Simulation summary

DFT-r2SCAN predicts that Cs3Ag2Cl3IBr [I-4m2] has a hole effective mass (harmonic mean over directions) of 0.785 m_e.

HSE06+D3(BJ) predicts that Hf₃S₄SeTe [P3m1, no. 156] (+0.8% biaxial strain in the (0001) plane) has a computed electronic band gap of 0.0 eV.